With r2SCAN, we obtain for Rh2PtZn3 [P-3m1] a volume-normalised absorption cross-section of a small spherical particle in water over 400–700 nm of 19 μm²/μm³ and a volume-normalised absorption cross-section of a small spherical particle in water over 700–1350 nm of 7.0 μm²/μm³. With r2SCAN, we obtain for TaNiRuRh [Pmmm] a volume-normalised absorption cross-section of a small spherical particle in water over 400–700 nm of 7.6 μm²/μm³ and a volume-normalised absorption cross-section of a small spherical particle in water over 700–1350 nm of 3.4 μm²/μm³. Calculations on Sc5O7 [C2/m] with r2SCAN yield a volume-normalised absorption cross-section of a small spherical particle in water over 400–700 nm of 5.2 μm²/μm³ and a volume-normalised absorption cross-section of a small spherical particle in water over 700–1350 nm of 19 μm²/μm³. With r2SCAN, we obtain for V4N3 [I4/mmm] a volume-normalised absorption cross-section of a small spherical particle in water over 400–700 nm of 14 μm²/μm³ and a volume-normalised absorption cross-section of a small spherical particle in water over 700–1350 nm of 3.6 μm²/μm³. Calculations on KYbSe2 [R-3m] with r2SCAN+rVV10 yield a volume-normalised absorption cross-section of a small spherical particle in water over 400–700 nm of 2.3 μm²/μm³ and a volume-normalised absorption cross-section of a small spherical particle in water over 700–1350 nm of 7.3 μm²/μm³. With r2SCAN, we obtain for Zr3NiIr2InGa2 [Amm2] a volume-normalised absorption cross-section of a small spherical particle in water over 400–700 nm of 11 μm²/μm³ and a volume-normalised absorption cross-section of a small spherical particle in water over 700–1350 nm of 3.7 μm²/μm³. With r2SCAN, we obtain for Ag2InAl [P4/mmm] a volume-normalised absorption cross-section of a small spherical particle in water over 400–700 nm of 12 μm²/μm³ and a volume-normalised absorption cross-section of a small spherical particle in water over 700–1350 nm of 2.2 μm²/μm³. Calculations on Hf2Al4C5 [R-3m] with r2SCAN yield a volume-normalised absorption cross-section of a small spherical particle in water over 400–700 nm of 16 μm²/μm³ and a volume-normalised absorption cross-section of a small spherical particle in water over 700–1350 nm of 4.3 μm²/μm³. Calculations on Ca3RhGe3 [Cmcm] with r2SCAN yield a volume-normalised absorption cross-section of a small spherical particle in water over 400–700 nm of 19 μm²/μm³ and a volume-normalised absorption cross-section of a small spherical particle in water over 700–1350 nm of 5.0 μm²/μm³. Calculations on Sr2MgPt3As4 [P-4m2] with r2SCAN yield a volume-normalised absorption cross-section of a small spherical particle in water over 400–700 nm of 23 μm²/μm³ and a volume-normalised absorption cross-section of a small spherical particle in water over 700–1350 nm of 7.7 μm²/μm³. Calculations on Sc3NiAl5 [P-62m] with r2SCAN yield a volume-normalised absorption cross-section of a small spherical particle in water over 400–700 nm of 16 μm²/μm³ and a volume-normalised absorption cross-section of a small spherical particle in water over 700–1350 nm of 4.8 μm²/μm³. Calculations on CaYPd4Ge2 [P-6m2] with r2SCAN yield a volume-normalised absorption cross-section of a small spherical particle in water over 400–700 nm of 28 μm²/μm³ and a volume-normalised absorption cross-section of a small spherical particle in water over 700–1350 nm of 7.8 μm²/μm³.